Simulation summary

AgInS2 (space group P3m1), on the lattice of AgInSe2; OFR2; Fermi velocity averaged over the Fermi surface: 2.581 10⁵ m/s